First-principles data

dehydrated a-SiO$_2$ (1.4 free OH nm⁻², strained and exposed Si), Mo(CO)6 adsorbed, cell footprint 1.45 nm² | optB88-vdW//r²SCAN+rVV10 (remark: not checked against measurements; one patch of a glass that a learned potential made; the slab has a lower form) | molecular adsorption energy (negative if bound): -0.83 eV
bare ruthenium(0001), tetrakis(dimethylamido)hafnium adsorbed on a full inhibitor layer of diethyl sulfide (bound by Et2S → C2H5S* + C2H5*; 2.5 per nm²), cell footprint 1.57 nm² | rev-vdW-DF2//r²SCAN+rVV10 (remark: not checked against measurements) | molecular adsorption energy (negative if bound): -0.74 eV
clean TiN(100), bis(cyclopentadienyl)ruthenium adsorbed on a full inhibitor layer of butanethiol (bound by BuSH → C4H9S* + ½ H2; 5.6 per nm²), cell footprint 1.78 nm² | r²SCAN+rVV10 (remark: not checked against measurements; the reference layer relaxed to a lower form) | molecular adsorption energy (negative if bound): -0.46 eV
β-Si$_3$N$_4$(0001) with 6.0 OH/nm² and 6.0 NH/nm², acetylacetone (enol) adsorbed, cell footprint 1.50 nm² | optB88-vdW//r²SCAN+rVV10 (remark: not checked against measurements; the slab has a lower form) | molecular adsorption energy (negative if bound): -0.90 eV
bare tungsten(110), (cyclopentadienyl)tris(dimethylamido)hafnium adsorbed on a full inhibitor layer of butylamine (bound by BuNH2 → C4H10N* + ½ H2; 6.1 per nm²), less one molecule per cell,, cell footprint 1.48 nm² | r²SCAN+rVV10 (remark: not checked against measurements) | molecular adsorption energy (negative if bound): -0.74 eV
bare amorphous Al$_2$O$_3$ substrate, HfCl4 adsorbed, cell footprint 1.11 nm² | HSE06-D3(BJ)//r²SCAN+rVV10 (remark: not checked against measurements; one patch of a glass that a learned potential made) | molecular adsorption energy (negative if bound): -3.25 eV
amorphous HfO$_2$ with 6.7 OH/nm², tricarbonyl(trimethylenemethane)ruthenium adsorbed on a full inhibitor layer of (dimethylamino)trimethylsilane (bound by SiMe3(NMe2) + H* → SiC3H9* + C2H7N; 2.5 per nm²), cell footprint 1.19 nm² | ωB97M-V//r²SCAN+rVV10 (remark: not checked against measurements; one patch of a glass that a learned potential made) | molecular adsorption energy (negative if bound): -0.82 eV